First-principles data

Compound & Space group & Case & Method & Remark & Directional harmonic mean hole mass ⟨1/m$_{h}$*⟩⁻¹ [m0] \\
\hline
chalcopyrite magnesium silicon nitride & I$\bar{4}$2d & uniaxial strain ∥ [001]: -1% & DFT-PBE & - & 1.436 \\
Be$_{2}$MgZn$_{2}$O$_{5}$ & Cm & biaxially strained by -1.5% in the (001) plane & DFT-PBEsol & doubtful & 1.619 \\
MgSn$_{3}$O$_{4}$ & P4mm & - & DFT (LDA) & - & 0.993 \\
titanium orthosilicate (TiSiO$_{4}$) & Cmmm & - & rSCAN & - & 1.866 \\
Al$_{3}$PAs$_{2}$ & Imm2 & - & DFT-PBE & - & 0.267 \\
Al4Ga3As7 & R3m & +0.75% shear strain between [1-100] and [0001] & DFT (r2SCAN) & - & 0.200 \\
Sn$_{2}$GeSiO$_{8}$ & Cmm2 & - & revPBE & - & 1.648 \\
ScInGa$_{2}$O$_{6}$ & R3 & biaxially strained by -0.75% in the (0001) plane & DFT-PBE & doubtful & 1.924 \\